Simulation summary

* Si(111), with one H on each top Si atom, surface Si atom (bonded to 3 Si, and to O of the adsorbate; level with the adsorbate-free surface's top heavy atom) beside reacted acetylacetone (enol) (turned into C5H9O2 (with H from the slab, on Si)), coverage 0.87 per nm²: r2SCAN+rVV10 (remark: other products may be lower) shortest Si–Si bond 2.34 Å, largest bonded Si–Si distance 2.36 Å, Si–O bond length to the adsorbate 1.67 Å